First-principles data

| Crystal | Space group | System | Theory | Remark | Result |
|---|---|---|---|---|---|
| Ir (iridium) | Fm-3m | tungsten as a solute on the (111) face, W substituting for a mid-terrace surface Ir atom on unreconstructed vicinal (332), close-packed B-type steps (triangular microfacet), terrace width 12.5 Å, one W per 8.1 Å of step | DFT (PBEsol) | - | W magnetic moment 0.0 μB |
| α-cristobalite SiO2(101) with 4.9 Q3 silanols per nm² | - | etch step (*O)3Si(OH) + HF(g) + H2O(g) → (*O)2SiF(OH) + *OH + H2O(g) (HF breaking the Si-O back bond, with H2O as the proton's relay), cell area 1.63 nm² | transition-state theory on r2SCAN+rVV10 | this method missed its lab check on barriers; the products lie above the transition state | log10(k/s⁻¹) from the adsorbed state at 25 °C -8.0; log10(k/s⁻¹) from the adsorbed state at 250 °C 0.7 |
| decomposition of adsorbed (CH3)2NNH2 to adsorbed N(CH3)2 and adsorbed NH2 on Mo(110) with 10.7 preadsorbed F atoms per nm² | - | A = 1.12 nm² | rev-vdW-DF2 | the layer has a lower arrangement that the search missed; the layer rearranges into a higher form than its reference, and a lower one may exist | transition-state N–N bond length for the bond being broken 1.90 Å; modulus of the imaginary harmonic frequency of the transition structure on a rigid slab 456 1/cm; net charge on the adsorbate at the saddle point (Bader partitioning) -0.06 e; ZPE(TS) − ZPE(reactant state) -0.13 eV |
| elementary step Al(Me-amd)Cl2* → AlCl2* + Me-amd* on the Al-terminated Ni2Al3(10-11) surface | - | Me-amd: N,N'-dimethylacetamidinate | RPBE//rev-vdW-DF2 | this method puts whole depositions too far uphill | reaction energy with each species adsorbed separately -0.58 eV |
| wurtzite ZnO(10-10) fluorinated to 11.9 F/nm² | - | surface Zn atom (bonded to 3 O and 2 F; 1.4 Å below the adsorbate-free surface's top heavy atom) beside intact adsorbed iPrOH, areal coverage of 0.75 per square nanometer | HSE06 ΔSCF on r2SCAN+rVV10 geometries | its lab check passed, but had no case like this; the surface is metastable, as it has a lower form; its calibration, in a metal, may not carry over; a bond of the surface opens | Zn 2p3/2 core-level binding energy (CLBE, from the surface's pre-adsorption vacuum level, aligned to one measured peak) 1028.29 eV |
| m-hafnium oxide | - | O monovacancy neighboring Sr incorporated on the Hf sublattice (VO–SrHf), O sublattice position coordinated by 3 Hf atoms, mean separation 2.08 Å, total spin magnetization 0 μB (charge state +2), 1 μB (charge state +1), metastable state of the +1 defect | hybrid DFT (HSE06) | one charge is never the lowest (negative U) | (2+/+) level relative to the valence band maximum 3.85 eV; (2+/+) level's depth below the conduction band minimum 1.87 eV |
| reactant-side complex (gas-phase protolysis, MoO(OH)3Cl + H2O → MoO(OH)4 + HCl) | - | singlet state | ωB97X-D3(BJ) | - | entropy relative to the separated reactants at 298 K and 1 bar -139.1 J/(mol K); q_Hirshfeld (first reactant fragment) -0.13 e |
| amorphous form of In2O3 | - | In atom (bonded to 6 O at 2.14 to 2.24 Å), undefected host, quenched structure no. 7 | r2SCAN with semicore states | such values missed their lab check, which had only other elements; a learned potential made the glass | indium-115 quadrupolar coupling C_Q 134 MHz |
| amorphous GaZnO_x (Ga/Zn = 2/1) | - | O atom (of a hydroxyl; neighbours Ga at 1.88 Å (which has 4 O), Ga at 1.88 Å (4 O); H at 1.015 Å; 1.01 Å from the defect) at interstitial H (charge +1; as a hydroxyl; nearest metals Ga at 2.4 Å, Ga at 2.6 Å, Zn at 2.6 Å, Ga at 2.6 Å and Zn at 3.2 Å) | r2SCAN ΔSCF | a learned potential made the glass; without the cell's charged background, about 0.2 eV higher per unit of positive charge | O 1s chemical shift in binding energy, referenced to the average of all O sites in the defect-free film 1.47 eV |
| monoclinic zirconia | P21/c | Cl incorporated on the O sublattice (ClO), O site, CN = 3 (Zr), d_avg = 2.09 Å, M = 0 μB (q = +1), 1 μB (q = 0) | hybrid DFT (HSE06) | - | offset ΔQ of the potential energy curve minima for charge states +1 and 0 1.72 amu^½ Å; largest shift in atomic position between the relaxed +1 and 0 charge states 0.17 Å |
| amorphous phase of In-Ga-Zn-O with 1:4:1 cation stoichiometry | - | O atom (bonded to 1 In, 1 Ga and 2 Zn; 3.46 Å from the defect) at interstitial H (charge +1; as a hydroxyl; nearest metals Ga at 2.3 Å, Zn at 2.4 Å, Zn at 2.4 Å, Ga at 2.7 Å and Ga at 3.0 Å) | HSE06 on r2SCAN geometries | such values missed their lab check; a learned potential made the glass | C_Q (e²qQ/h) of ¹⁷O 2.16 MHz |
| Si(111) surface with each topmost Si atom bonded to one H atom | - | etch step (*Si)2SiBr2 → the surface without it + SiBr2(g) (SiBr2 leaving; once the site has reacted with 1 HBr), in-plane cell area of 1.15 nm² | r2SCAN+rVV10 | this method missed its lab check on barriers; the saddle may be that of another motion | energy barrier 2.68 eV; ΔE‡_rev (adsorbed products → TS) 0.20 eV; overall barrier height (greatest energy of any state above any preceding one, desorption steps included) 3.07 eV |
| otherwise bare Si(001)-2×1 with a single-atomic-layer Ge termination | - | reaction AsH2* → AsH* + H* (decomposition of an adsorbed fragment; the group's H moves to a surface Ge atom that is two bonds from its site, and its As atom bonds to a surface Ge atom that is two bonds from its site) at the two atoms of one dimer (Ge-AsH2 and Ge-H), surface supercell of 2.36 nm² | transition-state theory on rev-vdW-DF2//r2SCAN+rVV10 | r2SCAN+rVV10 missed its lab check on barriers; a bare dimer is flat rather than buckled in some state; a spin crossing wasn't calculated; a state with two lone dangling bonds may have a lower, spin-polarized form; its electronic state is in doubt | log10 of the rate constant in s⁻¹ at 400 °C 5.9; log10 of the rate constant in s⁻¹ at 600 °C 7.4; log10 of the rate constant in s⁻¹ at 800 °C 8.4; log10 of the rate constant in s⁻¹ at 1000 °C 9.1 |
| amorphous InGaO_x (In/Ga = 3/1) | - | O atom (bonded to 3 In; 3.92 Å from the defect) at interstitial H (charge -1; as H on metal; nearest metals In at 1.8 Å, In at 1.9 Å, Ga at 2.8 Å, In at 3.1 Å and In at 3.4 Å) | LAK on r2SCAN geometries | such values missed their lab check; a learned potential made the glass; usually not the lowest form at this charge | C_Q (e²qQ/h) of ¹⁷O 4.75 MHz |
| 2H-MoS2 | P63/mmc | N on S's site next to Ti on Mo's site, 2H polytype, at the measured lattice, charge -1 | DFT (r2SCAN) | such values missed their lab check, which had only other elements | initial-state S 2p core-level binding-energy shift relative to the perfect crystal, averaged over 2 atoms 4.1 Å from the defect center -0.43 eV; Mo 3d E_B(defective) − E_B(pristine) in the initial-state picture for an atom 4.1 Å from the defect centre -0.43 eV |
| GaSb (gallium antimonide) | F-43m | O_Sb substitutional defect at a 30° Shockley partial with Ga core, Burgers vector 1/6⟨112⟩, line along ⟨110⟩, glide plane (111), core structure: glide set, with its core atoms paired along the line, one defect per 17.3 Å of line | dielectric-dependent r2SCAN hybrid on r2SCAN geometries | the same calculation in r2SCAN missed its lab check in Si; includes the potential of a charged line, which depends on the cell; an electronic state is unsure | dislocation binding energy with the Fermi level at the middle of the band gap, positive if attractive, defect charge -1 in the bulk and +1 at the dislocation core 1.02 eV |
| surface Si vacancy on C11b WSi2(110) with Si/W termination | - | ideal bulk termination | PBEsol + transition-state theory with r2SCAN vibrations | the same calculation in r2SCAN missed its lab check on pure metals' adatoms; this ideal face wouldn't be stable in equilibrium; may not be converged with the cell's size | log10 of the surface diffusion coefficient for mass transport times layer thickness, δD_s in cm³/s, at 100 °C across [-110] for the stoichiometric crystal -39.2; log10 of the surface diffusion coefficient for mass transport times layer thickness, δD_s in cm³/s, at 300 °C across [-110] for the stoichiometric crystal -29.0; log10 of the surface diffusion coefficient for mass transport times layer thickness, δD_s in cm³/s, at 400 °C across [-110] for the stoichiometric crystal -26.2 |
| the reaction SiH3N(CH3)2* → N(CH3)2* + SiH3* on Si-terminated NiSi2(111) precovered with 15.6 Ni per nm² | - | 1.15 nm² cell | RPBE//rev-vdW-DF2 | it binds differently on the clean surface; the clean surface's value is doubtful | transition-state destabilization relative to the clean surface, both energies referenced to the gas (positive = less stable) -0.49 eV |
| reaction of adsorbed H2 with adsorbed F to give adsorbed HF and adsorbed H on Ru(0001) pre-covered with 11.8 F atoms per nm² | - | A = 1.02 nm² | rev-vdW-DF2 | not checked against measurements; an adsorbed state may be short-lived | reaction energy with each species adsorbed separately -1.21 eV |
| GaP (gallium phosphide) | - | P-on-Ga antisite defect (PGa), spin-polarized, total moment 0 μB at charge state +2 and 1 μB at charge state +1 | DFT (r2SCAN) | such values missed their lab check | luminescence band width at 0 K for capture of an electron by the defect with charge +2 0.15 eV; FWHM at 0 K of the luminescence from hole capture by a centre of charge +1 0.23 eV |
| reaction ZrCpCl3* + Si* → ZrCpCl2* + SiCl* on Si-terminated ZrSi2(021) (axes c < a < b) | - | - | RPBE//rev-vdW-DF2 | - | activation barrier with respect to the separately adsorbed reactants 0.50 eV |
| individual Co adatom on Pt(111) at +1.5% (tensile) in-plane biaxial strain | - | - | DFT (PBEsol) | - | nearest-neighbor Pt distance at the saddle point of the minimum-barrier hop 2.31 Å; height above the topmost atom of the clean surface at the saddle point of the lowest-barrier hop 1.63 Å; atoms-in-molecules (AIM) charge at the saddle point of the minimum-barrier hop 0.51 e; magnitude of the adatom's Hirshfeld spin moment at the transition state of the lowest-barrier hop 2.25 μB |
| 3C-SiC (F-43m) with O on 6.25% of the Si sites (3.0×10²¹ cm⁻³) | - | periodic array of neutral dopants, at the undoped r2SCAN lattice, site symmetry mm2, no spin-orbit coupling | DFT (r2SCAN) | not checked against measurements | change in energy on doping of the lowest minority-spin level arising from the splitting of the conduction band edge 0.348 eV; spectral weight of the lowest level of the split conduction band edge (minority spin) 29 %; energy of the second-lowest minority-spin CBM-derived level relative to the undoped CBM 0.402 eV; spectral weight of the second-lowest minority-spin level derived from the conduction-band edge 53 % |
| gaseous ZnF(NH2) | - | name: amidofluorozinc | binary-encounter-Bethe (BEB) theory on G0W0 levels//ωB97X-D3(BJ) | not checked against measurements | 100 eV total electron ionisation (EI) cross-section 6.81 Å²; 200 eV total electron ionisation (EI) cross-section 6.22 Å²; 500 eV total electron ionisation (EI) cross-section 4.24 Å²; 1000 eV total electron ionisation (EI) cross-section 2.77 Å² |
| hydroxylated (0001) surface of α-Al2O3 at a bridging OH coverage of 15.3 nm⁻² | - | band of the bend of CH bonded to two C (mixed with the C-C stretch of CH bonded to two C; the 2nd highest in wavenumber of 9 such; one mode per cell) at the reacting site after the step O-H* + SiPh(OMe)3 → O-SiPh(OMe)2* + MeOH, simulation cell of 1.4 nm² | rev-vdW-DF2 | such values missed their lab check in r2SCAN+rVV10; the product may have lower forms | vibrational frequency in the harmonic approximation 1417 1/cm |
| hafnon (hafnium silicate) | - | H in an interstitial position neighboring N incorporated on the O sublattice (H(i)–N(O)), charge state +2 | DFT (r2SCAN) | such values missed their lab check, which had only other elements; the frozen core may make Hf's shifts 10 to 20% too large | Hf 4f E_B(defective) − E_B(pristine) in the initial-state picture for an atom 2.4 Å from the defect centre 0.65 eV; Hf 4f E_B(defective) − E_B(pristine) in the initial-state picture for an atom 3.1 Å from the defect centre 0.82 eV |
| AlH(CH3)2* → AlH(CH3)* + CH3* step on a mixed Al/Ni-terminated NiAl(110) slab carrying 3.2 co-adsorbed CH2CHCH2 per nm² | - | A = 0.94 nm² | rev-vdW-DF2 | this method missed its lab check on clean surfaces' barriers; the saddle has no imaginary mode on a rigid slab | E_TS − E_IS, with the adsorbed reactant as initial state 0.40 eV; E_a,rev (from separately adsorbed products) 0.26 eV; transition-state level on the energy profile, with the gas-phase reactant as zero -1.34 eV; transition-state destabilization relative to the clean surface, both energies referenced to the gas (positive = less stable) 0.05 eV |
| amorphous GaZnO_x (Ga/Zn = 1/5) | - | hydroxyl's O at interstitial H (charge +1) | LAK with a full core hole on r2SCAN geometries | such values missed their lab check; a learned potential made the glass; some sites include a lasting rearrangement of the glass | centre of gravity of the oxygen K-edge absorption spectrum over 528–548 eV, with 1 eV broadening and calibration to the measured peak of ZnO, averaged across 28 sites 539.44 eV; O K-edge absorption centroid (528–548 eV, 1 eV broadening, calibrated to the measured ZnO peak, minimum over 28 sites) 539.01 eV; O K-edge absorption centroid (528–548 eV, 1 eV broadening, calibrated to the measured ZnO peak, maximum over 28 sites) 540.04 eV; 1σ spread of the O K-edge absorption centroid over 28 sites 0.25 eV; site-averaged O K-edge NEXAFS centroid for the 5 atoms with a first coordination shell of 1 Ga and 2 Zn (528–548 eV window, 1 eV broadening, calibrated to the experimental peak position of ZnO) 539.32 eV; 19-site mean of the normalised first moment M_1/M_0 of the O K-edge XAS for absorbers bonded to 3 Zn (528–548 eV integration window, 1 eV broadening, calibrated against the measured ZnO peak) 539.47 eV |
| InP | F-43m | ordered alloy with N on 1 of 8 P sites, neutral In8P7N cell of symmetry F-43m, in tension along [111], other stresses relaxed | RPBE | - | σ_true (tension, ε = 1%) 0.98 GPa; σ_true (tension, ε = 2.5%) 2.42 GPa; σ_true (tension, ε = 5%) 4.64 GPa; σ_true (tension, ε = 6.2%) 5.62 GPa; σ_true (tension, ε = 7.5%) 6.49 GPa; σ_true (tension, ε = 8.1%) 6.66 GPa |
| amorphous Ga-Zn oxide (Ga:Zn = 1:1) | - | O atom (bonded to 3 Ga; 3.12 Å from the defect) at an O vacancy holding one H (charge -1; as H on metal; the missing O was bonded to 2 Ga and 1 Zn; nearest metals Zn at 1.7 Å, Ga at 1.9 Å, Zn at 2.5 Å, Zn at 3.0 Å and Ga at 3.1 Å) | HSE06 on r2SCAN geometries | such values missed their lab check; a learned potential made the glass; metals trap two of the electrons; includes a lasting rearrangement of the glass | C_Q (e²qQ/h) of ¹⁷O 4.86 MHz |
| a 3-layer stack of α-In2Se3-type In2S3 (fourfold side down) in AbBcA BcCaB CaAbC stacking | - | sites lettered from the bottom, anions in capitals | rev-vdW-DF2 | not checked against measurements; rough, as the gap is nearly or fully closed | average electrostatic potential at the atoms of layer 2 relative to those of layer 1 (layers numbered from the bottom) -746.9 mV; average electrostatic potential at the atoms of layer 3 relative to those of layer 2 (layers numbered from the bottom) -722.1 mV |
| Y-doped 180° (010) domain wall (Y on the Hf site) in the polar orthorhombic Pca2_1 phase of Hf0.5Zr0.5O2 | - | same tetragonal pattern either side, aligned polar layers, cations layer-ordered with planes alternating along c, biaxial strain of -1% across the polar axis, charge state -1, defect position (0, 0, 0) relative to the non-polar parent cell, one defect per 53 Å² of wall | r2SCAN on r2SCAN+rVV10 geometries | not checked against measurements; the wall slides freely from some places; the wall is held partway through a step, so it depends on the defects' spacing; uncorrected for its images' field, which can attract the wall | binding energy of the defect to the domain wall, positive for attraction 0.175 eV |